DFT results

C6H9NO5S in P21
functional: r²SCAN+rVV10
⟨q_Bader⟩(C): 0.13 e
⟨q_Bader⟩(H): 0.36 e
⟨q_Bader⟩(O): -1.36 e
⟨q_Bader⟩(N): -1.19 e
⟨q_Bader⟩(S): 4.03 e

Ac3Nb2N5S2 in I4/mmm
functional: r2SCAN
⟨q_Bader⟩(Ac): 2.10 e
⟨q_Bader⟩(Nb): 2.41 e
⟨q_Bader⟩(N): -1.67 e
⟨q_Bader⟩(S): -1.37 e

strontium magnesium gold germanide (SrMgAu2Ge2) in P-3m1
functional: r2SCAN
⟨q_Bader⟩(Sr): 1.41 e
⟨q_Bader⟩(Mg): 1.65 e
⟨q_Bader⟩(Au): -1.22 e
⟨q_Bader⟩(Ge): -0.31 e

niobium vanadium oxide (NbVO4) in C2/c
functional: r²SCAN+U
⟨q_Bader⟩(Nb): 2.87 e
⟨q_Bader⟩(V): 1.99 e
⟨q_Bader⟩(O): -1.21 e

Ho2O2S (holmium oxysulfide) in P-3m1
functional: r2SCAN
⟨q_Bader⟩(Ho): 2.11 e
⟨q_Bader⟩(O): -1.41 e
⟨q_Bader⟩(S): -1.40 e

intermetallic Rh3ZnIn2 in P4/mmm
functional: r2SCAN
⟨q_Bader⟩(Rh): -0.62 e
⟨q_Bader⟩(Zn): 0.45 e
⟨q_Bader⟩(In): 0.71 e

intermetallic Ag4Au3Zn in C2/m
functional: r2SCAN
⟨q_Bader⟩(Ag): 0.08 e
⟨q_Bader⟩(Au): -0.26 e
⟨q_Bader⟩(Zn): 0.44 e

La2Pt2O7 in Fd-3m
functional: r2SCAN
⟨q_Bader⟩(La): 2.17 e
⟨q_Bader⟩(Pt): 1.61 e
⟨q_Bader⟩(O): -1.08 e

Ti2RhPt9 in P4/mmm
functional: r2SCAN
⟨q_Bader⟩(Ti): 1.69 e
⟨q_Bader⟩(Rh): 0.21 e
⟨q_Bader⟩(Pt): -0.40 e

Ta5W4Cr in P4/mmm
functional: r2SCAN
⟨q_Bader⟩(Ta): 0.62 e
⟨q_Bader⟩(W): -0.73 e
⟨q_Bader⟩(Cr): -0.21 e

Ni(VO)2(PO4)2 in P21/c
functional: r²SCAN+U
⟨q_Bader⟩(Ni): 1.43 e
⟨q_Bader⟩(V): 2.24 e
⟨q_Bader⟩(P): 3.90 e
⟨q_Bader⟩(O): -1.37 e

Co2Al in Cmcm
functional: r2SCAN
⟨q_Bader⟩(Co): -0.96 e
⟨q_Bader⟩(Al): 1.91 e

RbTa(PO4)2 in C2/m
functional: r2SCAN
⟨q_Bader⟩(Rb): 0.92 e
⟨q_Bader⟩(Ta): 3.16 e
⟨q_Bader⟩(P): 3.89 e
⟨q_Bader⟩(O): -1.48 e

zinc rhodium oxide (Zn2RhO4) in P4122
functional: r2SCAN
⟨q_Bader⟩(Zn): 1.36 e
⟨q_Bader⟩(Rh): 1.61 e
⟨q_Bader⟩(O): -1.08 e

C5H10N2O8Zn in P-1
functional: r²SCAN+rVV10
⟨q_Bader⟩(N): -0.78 e
⟨q_Bader⟩(H): 0.58 e
⟨q_Bader⟩(Zn): 1.44 e
⟨q_Bader⟩(C): 0.88 e
⟨q_Bader⟩(O): -1.26 e

EuZnSbF in P4/nmm
functional: r2SCAN
⟨q_Bader⟩(Eu): 1.57 e
⟨q_Bader⟩(Zn): 0.33 e
⟨q_Bader⟩(Sb): -1.04 e
⟨q_Bader⟩(F): -0.86 e

Ca2C2I in P-1
functional: r2SCAN
⟨q_Bader⟩(Ca): 1.46 e
⟨q_Bader⟩(C): -1.03 e
⟨q_Bader⟩(I): -0.85 e

Ba6Pt2AsI3 in C2/m
functional: r²SCAN+rVV10
⟨q_Bader⟩(Ba): 1.29 e
⟨q_Bader⟩(Pt): -1.68 e
⟨q_Bader⟩(As): -1.83 e
⟨q_Bader⟩(I): -0.84 e

C20H14ClNO2 in P-1
functional: r²SCAN+rVV10
⟨q_Bader⟩(C): 0.12 e
⟨q_Bader⟩(H): 0.11 e
⟨q_Bader⟩(O): -1.20 e
⟨q_Bader⟩(N): -1.34 e
⟨q_Bader⟩(Cl): -0.24 e

CsNO3 (cesium nitrate) in Pmmn
functional: r2SCAN
⟨q_Bader⟩(Cs): 0.92 e
⟨q_Bader⟩(N): 0.87 e
⟨q_Bader⟩(O): -0.60 e

rubidium thallium lead fluoride (RbTlPbF4) in I4mm
functional: r2SCAN
⟨q_Bader⟩(Rb): 0.91 e
⟨q_Bader⟩(Tl): 0.78 e
⟨q_Bader⟩(Pb): 1.51 e
⟨q_Bader⟩(F): -0.80 e

BaSr3Al8 in P3m1
functional: r2SCAN
⟨q_Bader⟩(Ba): 0.95 e
⟨q_Bader⟩(Sr): 1.23 e
⟨q_Bader⟩(Al): -0.58 e

Sc3Pt2Si3 in Cmcm
functional: r2SCAN
⟨q_Bader⟩(Sc): 1.61 e
⟨q_Bader⟩(Pt): -2.01 e
⟨q_Bader⟩(Si): -0.28 e

intermetallic Ta6RuRh5 in Immm
functional: r2SCAN
⟨q_Bader⟩(Ta): 1.10 e
⟨q_Bader⟩(Ru): -1.06 e
⟨q_Bader⟩(Rh): -1.10 e